formula; system; theory; remark; Bader charge of Mo (ground state) [e]; Bader charge of Mo (with the core hole, counting its charge) [e]; range of the initial-state Mo 3d5/2 shifts over the like atoms (highest less lowest) [eV]
adsorbate-free Mo (110) facet; "surface Mo atom (bonded to 10 Mo, and to Cl of the adsorbate; level with the adsorbate-free surface's top heavy atom; one of 4 alike) beside the adsorbed product of the step BCl3 → BCl2* + Cl*, coverage 0.89 per nm²"; r2SCAN on r2SCAN+rVV10 geometries; the product may have lower forms; 0.11; -0.31; 0.08